Calculated properties

PBEsol predicts that Ba2IrZnO6 (Fm-3m, cubic) (-1% biaxial strain in the (001) plane) (remark: not the ground state) has an average volume per atom of 13 Å3/atom.

r2SCAN+rVV10 gives hexagonal GeSb4Te7 (P-3m1, trigonal) (+0.8% uniaxial strain along [1-100]) an average volume per atom of 32 Å3/atom.

PBEsol predicts that RuRh2 (I4/mmm, tetragonal) has a phonon-induced electrical resistivity parallel to the basal plane at 300 K of 5.955 uOhm cm, a 300 K lattice-scattering resistivity along c of 8.962 uOhm cm, a dimensionless electron–phonon coupling λel-ph of 0.396 and a conduction-electron mean free path at 300 K of 7.889 nm.

r2SCAN+D3(BJ) predicts that Hg2AsI2 (P-1, triclinic) has a me* of 0.43 m_0.